Simulation summary

crystal & space group & system & theory & remark & result \\
\hline
Na2Ba2UO2S4 & P-1 & Li substituting for Na, 1 in 8 & HSE06 & doubtful: this method may have relaxed the cell to another structure than the given one & calculated largest spacing between adjacent energy levels near the Fermi level 2.730 eV; calculated HOMO-LUMO energy gap ΔEHL 2.730 eV \\
ZnTiN2 & Pna21 & (010) surface, 9.7 Å film & r2SCAN+rVV10 & - & surface energy 2.01 J m-2 \\
Rh3Zn2Al & Cmmm & - & PBEsol & - & B0 206 GPa \\
Ta5Mn4Fe & P4/mmm & (110) surface, 6.4 Å thick & r2SCAN & doubtful & surface energy 2.87 J m-2 \\
NbNi4Al5 & P4/mmm & (110) surface, 8.1 Å thick & r2SCAN+rVV10 & - & surface energy 2.08 J m-2 \\
Ba5SbP2 & Fmmm & Te dopant on a P site, sublattice concentration 1/8 & r2SCAN & - & cell parameter a 12.68 angstrom; unit-cell parameter b 12.66 angstrom; length of lattice vector c 15.45 angstrom; mean distance between the dopant and its 8 nearest neighbours 3.509 angstrom; change in cell volume per atom 1.769 % \\
Co2Pt & - & (110) thin film, approx. thickness: 7 Å, orientation: {100} (parent cubic basis), substitution: Rh for outermost Co & r2SCAN & doubtful & WF 5.14 eV \\
HfCo2Al5 & I4/mmm & (100) surface, 5.9 Å thick & PET-OMat-S (machine-learned potential) & - & surface energy 1.91 J m-2 \\
NbCo2Cu & Fm-3m & neutral Co-on-Nb antisite, simulation box of 32 atoms & r2SCAN & doubtful & DOS within ~0.4 eV of EF 0.697 states/eV per atom; degree of spin polarisation around EF -7.76 %; net μ_spin per cell 2.921 Bohr magnetons; largest atomic spin magnetic moment 2.164 Bohr magnetons \\
CoTeI & Pmmn & - & r2SCAN & - & DOS within ~0.4 eV of EF 0.379 states/eV per atom \\
ScIn2AlN4 & R3m & Pb dopant on an Al site, sublattice concentration 1/4 & HSE06 & - & calculated largest spacing between adjacent energy levels near the Fermi level 1.160 eV; calculated HOMO-LUMO energy gap ΔEHL 0.000 eV \\
Np & P4/nmm & (100) surface, 4.6 Å film & r2SCAN & - & surface energy 1.90 J m-2 \\
Ga4As3Sb & Cm & Te substituting for Sb (site 2 of 2), 1 in 6 & r2SCAN & doubtful & substitution energy E_sub 0.35 eV \\
SrVCoP2 & I-4m2 & (100) surface, 7.6 Å thick & PBEsol+DMFT & - & calculated electronic band gap 0.00 eV \\
Nb5Si3 & Fmmm & Pt substituting for Nb (11-fold site), 1 in 20 & TM & doubtful: it includes the strain energy of another functional's geometry & substitution energy E_sub 1.34 eV \\
TiAl5 & C2/m & (010) surface, 8.5 Å film & MACE-MPA-0 (machine-learned potential) & - & surface energy 0.99 J m-2 \\